Calculated properties

r²SCAN with half a core hole gives an O atom (neighbours Ga at 1.85 Å (which has 4 O), Ga at 1.90 Å (3 O), Ga at 1.93 Å (4 O); 2.2 Å from the defect) at an O vacancy (charge 0; the missing O was bonded to 4 Ga; nearest metals Ga at 1.8 Å, Ga at 2.1 Å, Ga at 2.3 Å, Ga at 2.3 Å and Ga at 3.2 Å) in amorphous In-Ga oxide (In:Ga = 1:2) (1 eV broadening, energy scale calibrated to ZnO's measured peak) (remark: such values missed their lab check; a learned potential made the glass) an O K-edge onset energy (σ = 0.25 Mb) of 532.80 eV, a normalized first moment of the O K-edge XAS spectrum over 528–548 eV of 539.11 eV, a X-ray absorption peak energy Ep (O K edge, 1st of 2 peaks) of 535.4 eV and an O K-edge absorption peak energy (2nd of 2 peaks) of 541.5 eV. ωB97M-V//r²SCAN+rVV10 predicts that BCl3 on AlN(10-10) with full OH coverage of the top Al atoms and full H coverage of the top N atoms (one per atom) (non-dissociative adsorption, θ = 1.08 nm⁻²) (remark: not checked against measurements; the surface is metastable, as it has a lower form; a bond of the surface opens) has an adsorption energy E_ads (negative = exothermic) of -1.60 eV. r²SCAN ΔSCF on HSE06 geometries gives an O atom (bonded to 1 Zn at 1.93 Å and 2 In at 2.06 Å; 2.7 Å from the defect's centre; 2.8 Å into the amorphous InGaZnO4 from the interface) at a Ga vacancy with added H (charge -2; 1.1 Å into the amorphous InGaZnO4 from the interface) in a stack of amorphous SiO2 on amorphous InGaZnO4 (model 2) (remark: atoms' shifts narrowly missed their lab check; one small model of the interface; includes a wider rearrangement of the stack; atoms move off their sites) an EB − ⟨EB⟩ for O 1s (average taken inside the amorphous InGaZnO4 without the defect) of -1.00 eV. r²SCAN+rVV10 predicts that an unsupported 8-cation-layer (011) slab cleaved from ferroelectric o-ZrO2 (Pca21) (polar axis along c, 3 HCl adsorbed on each surface per 38 Å² cell) (remark: not checked against measurements; it may have no barrier to the lower form; sensitive to the arrangement of H; only metastable; the k-mesh can miss a band edge) has an Eea relative to the bulk conduction-band edge (negatively polarised face) of 4.09 eV. HSE06 on r²SCAN geometries gives an O atom (bonded to 2 In, 1 Ga and 1 Zn; 2.88 Å from the defect) at an O vacancy holding one H (charge -1; as H on metal; the missing O was bonded to 2 In and 2 Zn; nearest metals In at 2.0 Å, Zn at 2.0 Å, In at 2.1 Å, Zn at 2.3 Å and Ga at 3.4 Å) in amorphous indium gallium zinc oxide with an atomic ratio of In:Ga:Zn = 2:1:2 (remark: such values missed their lab check; a learned potential made the glass; it may ionize in a larger cell; metals trap two of the electrons, and in HSE06 such forms are almost never as stable as charge +1) an oxygen-17 quadrupolar coupling C_Q of 3.02 MHz. r2SCAN gives a Zn atom (bonded to 4 O; 3.58 Å from the defect) at an O vacancy holding one H (charge -1; as H on metal; the missing O was bonded to 3 Ga; nearest metals Ga at 1.6 Å, Ga at 1.7 Å, Ga at 2.2 Å, Ga at 3.2 Å and Ga at 3.3 Å) in amorphous Ga-Zn oxide (Ga:Zn = 5:1) (remark: not checked against measurements; a learned potential made the glass; metals trap two of the electrons; without the cell's charged background, about 0.2 eV higher per unit of positive charge; with the core hole its sign may differ) a Zn 1s binding energy shift in the initial-state approximation, relative to the Zn mean in the pristine film of 0.44 eV and an initial-state ΔBE(Zn 1s) vs. the same atom without the defect of 0.04 eV. ωB97M-V/SMD//B3LYP-D4 gives the aqueous cleavage of the Si-Si bond of Si(OH)F-Si on an edge of a ten-atom silicon cage capped with H, as on a (100) face (a cluster model of silicon), by HF with H3O⁺ (associative reaction path, 1 M etchant as a preformed complex, 3 added explicit waters) (remark: this method missed its lab check; the change with temperature is unreliable) an overall free-energy barrier ΔG‡ (80 °C, largest climb from the reactants or any earlier minimum) of 92.5 kJ mol⁻¹ and a common logarithm of the transition-state theory (TST) rate per bond per second with 1 molar pre-associated etchant at 80 °C of -0.8. HSE06 gives a defect pair of a F-for-O substitution and a B-for-Si substitution in zircon-type HfSiO4 (charge +1, spin 1/2, about Cs symmetry, nucleus: Si with 4 O at 1.62 to 1.63 Å, 3.2 Å from the atom with the most spin) an atomic spin population (Voronoi partitioning) of -0.001 electrons. r²SCAN+rVV10 gives rutile TiO2 codoped with 1 Pb_Ti and 2 Ta_Ti per 16 f.u. (space group P1, lowest-energy configuration sampled, fully relaxed at zero pressure, a ≤ b in the parent rutile frame) (remark: this method missed its lab check; the rutile cell can't hold a distortion that may lower it; the cell is polar, so this may be a frozen ferroelectric's response; undoped rutile TiO2 comes out much too soft) a soft-mode frequency along the a axis of 75 cm^-1, a soft-mode frequency along the b axis of 75 cm^-1 and a soft-mode frequency ωs in the c direction of 52 cm^-1. PBEsol gives the band of the antisymmetric N-C stretch of CH3 bonded to N (3 modes per cell) at the reacting site after the step Ge-O-H* + Hf(NMe2)4 → Ge-O-Hf(NMe2)3* + HNMe2 (earlier: GeCl4 binds at O-H and loses Cl as HCl, then H2O replaces the grafted group's Cl with OH, releasing HCl (three times)) on OH-terminated α-cristobalite SiO2(101) with 4.9 single Si-OH groups per nm² (computational cell 1.6 nm² in area) (remark: not checked against measurements; the product may have lower forms) an IR intensity per cell with the field normal to the surface of 5.2 km/mol. r2SCAN predicts that an interstitial P atom in Al2Au (space group Fm-3m) (most stable site, P replaces Au and kicks it off its lattice site, P bonded to 8 Al, displaced Au off-lattice) has an energy quantum of the softest of the three localised phosphorus vibrations with the host held fixed of 24 meV, a ħω_2 of P in the frozen host (ω1 ≤ ω2 ≤ ω3) of 24 meV and a vibrational quantum hν of P in a rigid host (stiffest of three modes) of 26 meV. r²SCAN+rVV10//rev-vdW-DF2 predicts that CH3CHCH2 adsorbed on Al/Cu-terminated η2-CuAl (001) (b < c < a axis convention) (remark: the same calculation in rev-vdW-DF2 missed its lab check on binding energies) has a Gibbs adsorption energy within the harmonic approximation at 200 °C and 10 Pa of 0.06 eV, a Gibbs adsorption energy within the harmonic approximation at 300 °C and 10 Pa of 0.33 eV and a Gibbs adsorption energy within the harmonic approximation at 400 °C and 10 Pa of 0.60 eV. r²SCAN+rVV10 predicts that a NiAl(001)/KNbO3(001)/NiAl(001) capacitor (P4mm film, Ni-terminated electrodes) under short-circuit boundary conditions (16 cation planes thick, ending in NbO2 below and KO above, CsCl-type NiAl strained to fit the film, abrupt single-domain model, polarized toward the top interface, at the interface that the polarization points away from) (remark: not checked against measurements) has a density of atomic contacts across the interface between film-side Nb and electrode-side Al of 6.3 per nm², a length of the shortest contact between niobium in the film and aluminum in the electrode of 3.37 Å and an average contact length d_avg from niobium in the film to aluminum in the electrode of 3.37 Å. LDA predicts that KTaO3 (perovskite) ((110) film at +2% biaxial strain, space group Cmm2, pseudocubic axes a ≤ b) (remark: not checked against measurements) has a mean polar off-centring of tantalum along the a axis of 0.000 Å, an average polar displacement of Ta along b of 0.000 Å and a mean Ta polar displacement along the c axis of 0.093 Å. DD-PBE0 on HSE06 geometries gives an Au-for-Ga substitution in zinc blende GaP (space group F-43m) (charge +1, spin 3/2, about Td symmetry, nucleus: Au with 4 P at 2.42 Å, part of the defect and with the most spin) (remark: transition-metal guests' couplings missed their lab check; the ground state is unsure; the orbital term is left out, and may be large) an A_iso(¹⁹⁷Au) of -42.3 MHz and a ¹⁹⁷Au hyperfine anisotropy parameter (A∥ − a_iso)/2 of 0.00 MHz. LAK with a full core hole on r²SCAN geometries gives an O atom (neighbours Ga at 2.03 Å (which has 5 O), In at 2.08 Å (4 O), In at 2.14 Å (6 O); 2.39 Å from the defect) at an O vacancy (charge +2; the missing O was bonded to 4 In; nearest metals In at 2.2 Å, In at 2.4 Å, In at 2.6 Å, In at 2.7 Å and In at 3.5 Å) in amorphous indium gallium oxide with an atomic In:Ga ratio of 2:1 (1 eV line broadening, absolute energy scale set by the measured peak of ZnO) (remark: not checked against measurements; a learned potential made the glass) an O K-edge absorption cross section at the 1st of 4 peaks of 0.86 Mb, a peak absorption cross section at the oxygen K edge (2nd peak out of 4) of 0.67 Mb, a σ_abs at the 3rd of 4 O K-edge peaks of 0.71 Mb and an O K-edge absorption cross section at the 4th of 4 peaks of 0.57 Mb. ωB97M-V/SMD//B3LYP-D4 predicts that the aqueous cleavage of the Si-C bond of SiF3-CH2Si(OH)3 (a cluster model of SiC or SiCO) by F⁻ (3 further explicit waters, etchant at 1 mol/L, associative path) (remark: this method missed its lab check) has a Gibbs free energy barrier at 25 °C (largest rise from the reactants or any preceding minimum, including off-path minima) of 121.5 kJ mol⁻¹, a decadic logarithm of the Eyring–Polanyi rate per bond in s⁻¹ at 25 °C with etchant at 1 mol dm⁻³ of -8.5 and a decimal logarithm of the second-order Eyring rate coefficient per bond in dm³ mol⁻¹ s⁻¹ at 25 °C and infinite dilution of -4.7. ωB97M-V/C-PCM//B3LYP-D4 gives the H2F3⁻ pathway for Si–O cleavage of the SiO_xN_y model cluster Si(NH2)2(OH)-OSiH3 in water (3 extra explicit H2O, [etchant] = 1 M, associative pathway) (remark: this method missed its lab check; the change with temperature is unreliable; probably overstates the barrier, as another protonated group would leave first) a decadic logarithm of the Eyring–Polanyi rate per bond in s⁻¹ at 80 °C with etchant at 1 mol dm⁻³ of -1.1. G0W0@ωB97X-D3(BJ)//ωB97X-D3(BJ) gives gaseous SbH2(OEt) (name: ethoxodihydridoantimony) (remark: not checked against measurements) an ionisation energy of occupied level 2, counted from the highest, degenerate levels grouped of 10.3 eV, an ionisation energy of occupied level 3, counted from the highest, degenerate levels grouped of 11.1 eV, an ionisation energy of occupied level 4, counted from the highest, degenerate levels grouped of 12.2 eV, an ionisation energy of occupied level 5, counted from the highest, degenerate levels grouped of 13.5 eV, an ionisation energy of occupied level 6, counted from the highest, degenerate levels grouped of 13.5 eV and an ionisation energy of occupied level 7, counted from the highest, degenerate levels grouped of 14.1 eV. r²SCAN+rVV10 predicts that 8.2 Cl atoms nm⁻² on initially bare CoSi2(111) ending in a Si-Co-Si trilayer (periodic surface cell, 1.10 nm² in area) has a back bonds broken per computational cell of 0. PBEsol predicts that migration of H along a Σ3 [1-10](112) symmetric tilt grain boundary in fcc-Al (remark: the same calculation in r2SCAN missed its lab check) has an activation energy Q for diffusion parallel to [1-10], incl. any defect formation of 0.04 eV, an activation energy Q for diffusion parallel to [11-1], incl. any defect formation of 0.19 eV, an activation energy difference relative to bulk diffusion, along the easiest direction of -0.13 eV and a segregation-corrected activation energy difference, Qgb + E_seg − Q_bulk (easiest direction) of -0.36 eV. r2SCAN gives interstitial H near the interface of GeO2 on Ge(111) (2.9 Å into the Ge from interface 1, bonded to 1 Ge at charge +1, bonded to 1 Ge at charge -1) (remark: one site in one model; shallow levels aren't counted; its depth differs with its charge) a stable defect charge at EF − EV = 0, with EV that of Ge of 1 e and a stable charge state at the Ge CBM of -1 e. r2SCAN gives H_O (one H on an O site) in amorphous In-Si-Zn oxide with In:Si:Zn = 3:1:2 (net charge -1, bond lengths: H-Zn 1.77 Å, H-In 2.06/2.11 Å, closest H-O contact: 2.52 Å) (remark: a learned potential made the glass; this method's wavenumbers just missed their lab check) a highest hydrogen mode frequency, harmonic of 1339 cm^-1 and a Bader charge on H of -0.48 e. PBE0-D3(BJ)/SMD//B3LYP-D4 with 12 explicit outer waters predicts that [Mn(H2O)6]³⁺(aq) + C4H4O6²⁻(aq) ⇌ [Mn(C4H4O6)(H2O)4]⁺(aq) + 2 H2O (ligand, in any protonation state: L-tartrate) (remark: the same calculation in ωB97M-V/SMD missed its lab check; the method's mean absolute error on like measurements is 3.3 log units) has a log₁₀ K_bind (25 °C) of 11.5.